Calculations on Mo_Si near the a-SiO2/monolayer MoS2 interface (at a depth of 5.3 Å in amorphous SiO2 from interface 2, 4-fold coordinated by O) with r2SCAN+rVV10 (remark: one site in one model; the same calculation in HSE06 missed its lab check) yield a trap energy above the valence band of 1L MoS2, +1/0 transition of 0.53 eV.

With HSE06+D3(BJ), we obtain for an S vacancy plus F close to the interface between amorphous HfO2 and a MoS2 monolayer (within 1L MoS2, 1.5 Å away from interface no. 1) (remark: one site in one model; one charge is only metastable; this method missed its lab check) a trap energy above the valence band of 1L MoS2, -1/-2 transition of 2.45 eV.

With r2SCAN+rVV10, we obtain for an O vacancy near the interface between amorphous Al2O3 and monolayer MoS2, Al2O3 on top (at a depth of 6.2 Å in amorphous Al2O3 from interface 1, 3-fold coordinated by Al) (remark: one site in one model; one charge is only metastable; a nearby site is lower; a lower state of another sort isn't counted; includes a wider rearrangement of the stack; not converged with the cell's size; a lower structure may be missing; the same calculation in HSE06 missed its lab check) a trap energy above the valence band of 1L MoS2, +2/+1 transition of 3.09 eV and a trap energy above the valence band of 1L MoS2, +2/0 transition of 2.67 eV.